First-principles data

When the reaction O-[C8H11O2Si]* + MoO2Cl2 → O-MoOCl2(O[C8H11O2Si])* at a full inhibitor layer of trimethoxy(phenyl)silane (bound by SiPh(OMe)3 + H* → SiC8H11O2* + CH4O; 1.8 per nm²) on amorphous Al2O3 surface with an OH density of 7.2 nm⁻² (1.11 nm² cell) is calculated with r2SCAN+rVV10 (remark: not checked against measurements; a higher saddle may lie on the way; an unconfirmed saddle; one patch of a glass that a learned potential made; the slab has a lower form), the apparent barrier (transition state vs. separated reactants) is -0.56 eV and the activation energy from the adsorbed state is 0.30 eV.
When the reaction Hf(NEtMe)4 → Hf(NEtMe)3* + NEtMe* (Hf(NEtMe)4 = tetrakis(ethylmethylamido)hafnium) on amorphous HfO2 surface with an OH density of 6.7 nm⁻² (1.19 nm² cell) is calculated with r2SCAN+rVV10 (remark: one patch of a glass that a learned potential made), the Bader net atomic charge of the reacting O at the saddle point is -1.33 e and the Bader net atomic charge of the reacting N at the saddle point is -1.24 e.
When the reaction RuO4 → RuO3* + O* at a full inhibitor layer of (dimethylamino)dimethyl(octyl)silane (bound by SiMe2(nOct)(NMe2) → SiC12H28N* + ½ H2; 1.9 per nm²) on bare Ru(0001) (1.57 nm² cell, gas at 10 Pa) is calculated with transition-state theory on rev-vdW-DF2//r2SCAN+rVV10 (remark: not checked against measurements; an unconfirmed saddle; with estimated vibrations), the log10 of the probability of reaction per gas-surface collision at 250 °C is 0.0.
When MoCl5 adsorbed on a full inhibitor layer of butanethiol (bound by BuSH → C4H9S* + ½ H2; 6.1 per nm²), less one molecule per cell, on bare W(110) (1.48 nm² cell) is calculated with r2SCAN+rVV10 (remark: it binds more strongly between the inhibitors; the adsorbed precursor is ionized, so this holds only at about one per cell; the reference layer relaxed to a lower form), the minimum Cl(molecule)–H(inhibitor) distance is 2.68 angstrom, the height of the precursor Mo atom above the topmost heavy atom of the undisturbed layer is 1.5 angstrom and the net Bader charge of the adsorbed molecule is -0.82 e.
When the reaction MoOCl4 → MoOCl4* (with its Mo=O added across a bond of the surface's Si, which opens) on OCH3-terminated α-cristobalite SiO2(101) (4.9 OCH3/nm²) (1.63 nm² cell) is calculated with r2SCAN+rVV10, the dTS(Mo–O) of the bond formed in the reaction is 2.04 angstrom, the dTS(O–Si) of the bond formed in the reaction is 1.79 angstrom, the dTS(O–Si) of the bond cleaved in the reaction is 2.37 angstrom and the lower bound on the imaginary frequency along the reaction coordinate at the transition state is 190 1/cm.
When the reaction MoCl5 → MoCl4* + Cl* at a full inhibitor layer of aniline (bound by aniline → C6H6N* + ½ H2; 3.9 per nm²) on bare (100) face of copper (1.01 nm² cell) is calculated with rev-vdW-DF2//r2SCAN+rVV10 (remark: not checked against measurements; the inhibitors move aside, over an unknown barrier; the top may be a constrained point on the way into the layer), the apparent barrier (transition state vs. separated reactants) is 0.46 eV and the change in transition-state energy on inhibition, inhibited minus uninhibited, most favourable site on each surface is 3.42 eV.
We ran transition-state theory on ωB97M-V//r2SCAN+rVV10 on the reaction MoO2(acac)* + H2 → MoHO(OH)(acac)* on amorphous Si3N4 with 4.3 NH2 and 4.3 NH per nm², carrying the product of N-H* + MoO2(acac)2 → N-MoO2(acac)* + Hacac (2.33 nm² cell, gas at 10 Pa) (remark: not checked against measurements; its edge-sharing tetrahedra may be unusually reactive; one patch of a glass that a learned potential made; the precursor's own reaction is doubtful; the reference surface relaxed to a lower form; the slab has a lower form; with estimated vibrations) and found that its log10(k/s⁻¹) from the adsorbed state at 250 °C is -5.7.
We ran transition-state theory on rev-vdW-DF2//r2SCAN+rVV10 on (dimethylamino)dimethyl(octyl)silane adsorbed on bare TiN(100) surface (1.78 nm² cell) (remark: not checked against measurements; crowded by its periodic images) and found that its Arrhenius activation energy of molecular desorption at 250 °C is 1.48 eV, its log10(k_des/s⁻¹) for molecular desorption at 150 °C is 3.8, its log10(k_des/s⁻¹) for molecular desorption at 250 °C is 7.2, its log10(k_des/s⁻¹) for molecular desorption at 350 °C is 9.5 and its log10(k_des/s⁻¹) for molecular desorption at 450 °C is 11.1.
When H2 adsorbed on amorphous WO3 with 4.1 OH per nm² (a model of tungsten's native oxide), carrying the product of Mo(C6H6)2 → Mo(C6H6)* + C6H6 (1.46 nm² cell) is calculated with r2SCAN+rVV10 (remark: not checked against measurements; one patch of a glass that a learned potential made; the precursor's own reaction is doubtful), the energy change on adsorption of the intact molecule (negative if bound) is -0.10 eV.
When the reaction Ru(EtCp)(NC4H4) → Ru(EtCp)* + NC4H4* (Ru(EtCp)(NC4H4) = (ethylcyclopentadienyl)(pyrrolyl)ruthenium) on pristine cubic TaN(100), distorted (1.54 nm² cell) is calculated with RPBE//r2SCAN+rVV10 (remark: r2SCAN+rVV10 missed its lab check on barriers; a higher saddle may lie on the way; a structure isn't fully relaxed; its electronic state is in doubt; the ideal slab's distortion is peculiar to this cell), the apparent barrier (transition state vs. separated reactants) is -0.37 eV.
When tricarbonyl(trimethylenemethane)ruthenium adsorbed on (OH + H)/Si(100)-(2×1) (1 OH and 1 H per dimer, all OH on the same side of the row) (1.18 nm² cell) is calculated with transition-state theory on ωB97M-V//r2SCAN+rVV10 (remark: not checked against measurements), the Arrhenius activation energy of molecular desorption at 250 °C is 0.49 eV, the log10(k_des/s⁻¹) for molecular desorption at 150 °C is 11.4 and the log10(k_des/s⁻¹) for molecular desorption at 250 °C is 12.6.
When the reaction Mo(NtBu)2(NMe2)2 → Mo(NtBu)(NMe2)2* + NtBu* (Mo(NtBu)2(NMe2)2 = bis(tert-butylimido)bis(dimethylamido)molybdenum) on bare Co(0001) (1.47 nm² cell) is calculated with r2SCAN+rVV10 (remark: this method missed its lab check on barriers; a higher saddle may lie on the way), the activation energy from the adsorbed state is 0.18 eV and the apparent barrier (transition state vs. separated reactants) is -2.66 eV.